Computed values

When N on O's site next to N on O's site in MgO (Fm-3m) (charge +1, spin 1/2, about D2h symmetry, nucleus: Mg with 5 O at 2.07 to 2.12 Å and 1 N at 2.25 Å, 2.25 Å from the atom with the most spin, mean of 4 alike) is calculated with PBEsol on HSE06 geometries (remark: this charge is never the stable one; the isotropic part lacks core polarization), the isotropic ²⁵Mg hyperfine coupling a is -8.97 MHz and the axial ²⁵Mg hyperfine coupling b (A∥ = a + 2b) is -1.12 MHz.